First-principles data

When a neutral Al-on-Fe antisite (site 2 of 2) in Fe₆AlGe (space group P6̄m2, #187) (24-atom cell, from the pure elements) is calculated with HSE (remark: doubtful: it includes the strain energy of another functional's geometry), the formation energy is -0.11 eV.
We ran GGA-PBEsol on a neutral Rh vacancy in Y₄Ru₃Rh (space group P4/mmm, #123) (32-atom cell, from the pure elements) and found that its formation energy is 1.46 eV.